When the band of the scissor of CH2 bonded to C and N (mixed with the antisymmetric deformation of CH3 bonded to C; 2 modes per cell) at the reacting site after the step O-H* + SiMe3(NEt2) → O-SiMe2(NEt2)* + CH4 on α-cristobalite SiO2(101) with 4.9 single silanols per nm² (1.6 nm² cell) is calculated with PBEsol (remark: not checked against measurements; the product may have lower forms; rough, from few k-points), the I_IR per cell (in-plane, x + y) is 20 km/mol.